Computed values

formula, symmetry, method, net spin moment μS from a spin-orbit calculation [μB per formula unit]
La6PtIn2, P-62m, r²SCAN, 0.70
tetragonal Ni₆SbSe₂, I4mm, r²SCAN, 0.65
monoclinic La₂Pt₂Y₃, C2/m, r²SCAN, 1.20
tetragonal AlFe₂Ir₂Ti₂Zn, P4̄m2, r²SCAN, 1.42